DFT results

With PBE, we obtain for Cd4Se2STe [Pmm2] (+1.5% uniaxial strain along [100]) a calculated Eg of 0.39 eV.
Calculations on zinc metasilicate (ZnSiO3) [No. 8] with HSE06@PBE yield a calculated Eg of 2.97 eV.
With WC, we obtain for a free-standing 2D crystal of hafnium silicon telluride (HfSiTe) a calculated Eg of 0.00 eV.
Calculations on Sr2AgAuSb2 (strontium silver gold antimonide) [No. 187] (at the lattice parameters of Sr2AgAuBi2) with PBE yield a calculated Eg of 0.00 eV.
Calculations on Li2NPPb [No. 123] with WC yield a calculated Eg of 0.00 eV.
Calculations on O2PbSeZr [No. 99] with PBE0@PBE yield a calculated Eg of 3.74 eV.
With LDA, we obtain for Cl3I3Rb2Te [No. 160] a calculated Eg of 1.73 eV.
In experiments on unstrained TeO2 (α, P41212), the optical gap is 3.75 eV. With HSE06@PBE, we obtain for paratellurite (tellurium dioxide) (-2.4% strain applied along the [110] axis) a calculated Eg of 3.90 eV.